* free-standing α-Al2O3(10-10) slab (corundum, R-3c) with 12 cation layers, indices based on a 4.8 × 4.8 × 13.0 Å unit cell, F substituted for 2 O per 62 Å² on each face, 2 F per O removed: r²SCAN+rVV10 (remark: not checked against measurements) mean bond distance from surface F to its 2 nearest-neighbor cations 1.85 Å, average Bader charge of surface F_2c -0.88 e, mean bond distance from surface O to its 2 nearest-neighbor cations 1.74 Å, average Bader charge of surface O_2c -1.62 e, mean bond distance from surface O to its 3 nearest-neighbor cations 1.83 Å, average Bader charge of surface O_3c -1.64 e